Ba$_{2}$NbN$_{3}$ (C2/c), (001) surface plane, t$_{film}$ = 6.6 Å by r²SCAN → surface energy σ 0.73 J m⁻²
Ag$_{2}$Pd$_{3}$Sn (C2/m), (010) surface plane, t$_{film}$ = 6.2 Å by r²SCAN → surface energy σ 1.19 J m⁻²
Nb2TiVO8 (Cmmm), (010) surface, 10.0 Å film by r²SCAN (remark: doubtful: the cells may differ in a second way, such as a distortion that only some of them made, so their differences needn't come from the stated change) → surface energy σ 0.56 J m⁻²
In$_{3}$Se (R-3m), (11-20) surface plane, t$_{film}$ = 3.9 Å by vdW-DF3-opt1 (remark: doubtful: it includes the strain energy of another functional's geometry) → surface energy σ 0.48 J m⁻²